Simulation summary

When InAl3Ga2PAs5 [Cm, No. 8] is calculated with GFN1-xTB (tight binding), the volume is 22.8 Å³ per atom.

We ran SCAN on the neutral Ir vacancy (next to 10 Ir and 2 Mo) in MoIr7 [Fm-3m, No. 225] (Ir-rich environment, 32 atoms per supercell) (remark: doubtful: it includes the strain energy of another functional's geometry) and found that its formation energy is 2.67 eV.

We ran HSE12 on P incorporated on the S sublattice in a sheet of In2TeS (1-in-9 replacement) (remark: doubtful) and found that its ionization energy is 6.25 eV.

We ran SOGGA on ScAuIn [P-62m, No. 189] and found that its density of states within about 0.2 eV of the Fermi level is 0.322 states/eV per atom.